antipolar orthorhombic (Pbca) ZrO2 with La on 12.5% of the cation sites and compensating vacancies on 3.12% of the O sites, with the dopants filling adjacent cation planes in turn, normal to the polar phase's c axis, stress-free, Zr28La4O62 cell by PBEsol (remark: not checked against measurements; the antipolar phase is strongly distorted) -> minimum pseudocubic lattice parameter 5.110 angstrom, intermediate pseudocubic lattice parameter 5.177 angstrom, longest pseudocubic lattice constant 5.238 angstrom